compound	space group	case	theory	remark	ΔE$_f$ [eV atom⁻¹]
GaAl$_2$N$_3$	Amm2, no. 38	-	PET-OMAD-S (machine-learned potential)	-	-1.04
ZrNb$_2$Al$_4$	I4/mmm, no. 139	-	PBEsol	-	-0.41
La$_2$Li$_3$AlGa$_4$	P$\bar{4}$m2, no. 115	-	HSE06	doubtful: it includes the strain energy of another functional's geometry	-0.49
Nb$_3$Ru$_4$Cu	I4/mmm, no. 139	-	HSE06	doubtful: it includes the strain energy of another functional's geometry	-0.41
CuSe$_2$F	C222$_1$, no. 20	-	r2SCAN	doubtful: it includes the strain energy of another functional's geometry	-0.66
PbBi$_2$HfO$_6$	R3, no. 146	-	r2SCAN	-	-1.99
CuIn$_5$	Cmmm, no. 65	-	r2SCAN	-	0.13
ZrNi2SiGe	I4mm	-	PET-OMat-S (machine-learned potential)	-	-0.69
TiWAl$_{10}$	P312, no. 149	-	HSE06	-	-0.20
Ti$_3$N	P6$_3$22, no. 182	-	PBEsol	-	-1.09
CsMnBiCl$_6$	P312, no. 149	-	PBEsol	-	-1.30
Na2InAlTe4	I-4	-	PET-OMat-S (machine-learned potential)	doubtful: it relaxed to a cell whose proportions differ from the given one's by over 8%	-0.65
Sn$_2$Cd$_3$Se$_2$Te$_3$	C2/m, no. 12	-	PBEsol	-	-0.34
Lu$_2$InSi$_2$	Immm, no. 71	-	r2SCAN	-	-0.64
CaY2O4	Fd-3m	-	AM05	-	-3.45
TaRu2Ni3Al4	P4mm	-	PBEsol	-	-0.59
GaAlSTeSe	P1, no. 1	43% unlike-species pairs, P1 ordering	HSE06	-	-0.75
YRu$_4$Sn$_6$	I$\bar{4}$2m, no. 121	-	PET-OMat-S (machine-learned potential)	-	-0.28
cubic perovskite barium ruthenate	-	-	PBEsol	doubtful	-1.83
Pt$_2$PdNi$_4$	C2/m, no. 12	FM	r2SCAN	doubtful: it includes the strain energy of another functional's geometry	-0.04
Y$_2$Sn$_3$	Cmcm, no. 63	-	HSE06	-	-0.56
Ag$_2$NiAu$_9$	C2/m, no. 12	-	PBEsol	-	0.00
SrZnBiSb	I4/mmm, no. 139	-	HSE06	-	-0.62
Cs$_2$TlInCl$_6$	P4/mmm, no. 123	-	PET-OMAD-S (machine-learned potential)	-	-1.42